DFT results

[r²SCAN+rVV10] CoS (space group C2/m), at T = 300 K: median vg (heat carriers, highest-κ direction) = 2.4 km/s, median phonon lifetime (heat-carrying modes, κ_max direction) = 8.7 ps
[HSE06 + SOC] LaSbO4 (space group P21/c), holes: thermopower at 900 K for a doping level of 1e+18 cm⁻³ = 819 μV/K, thermopower at 900 K for a doping level of 1e+19 cm⁻³ = 621 μV/K, thermopower at 900 K for a doping level of 1e+20 cm⁻³ = 423 μV/K, thermopower at 900 K for a doping level of 1e+21 cm⁻³ = 230 μV/K
[r²SCAN+rVV10] BaSrAuN (space group Cmcm): u_rms(Ba) along a at 298 K = 0.103 Å, r.m.s. amplitude of vibration of barium parallel to the b axis at 298 K = 0.108 Å, square root of the c-axis mean-square displacement (MSD) of Ba at 298 K = 0.122 Å, u_rms(Sr) along a at 298 K = 0.097 Å, r.m.s. amplitude of vibration of strontium parallel to the b axis at 298 K = 0.107 Å, square root of the c-axis mean-square displacement (MSD) of Sr at 298 K = 0.092 Å
[r²SCAN+U and HSE06] GaCrSbO6 (space group P42nm): maximum polar-mode LO frequency ωLO = 806 1/cm